Simulation summary

formula; symmetry; theory; result
Ca2Ag3Pb; P-6m2; r2SCAN meta-GGA; "calculated density 6.93 g/cm3; atomization energy per atom 2.95 eV/atom; D(EF) 0.29 per eV per atom"
VPdSi; Pnma; r2SCAN meta-GGA; "calculated density 7.21 g/cm3; decomposition energy ΔEd (compound minus competing phases) 56 meV atom⁻¹; atomization energy per atom 5.06 eV/atom; D(EF) 0.10 per eV per atom"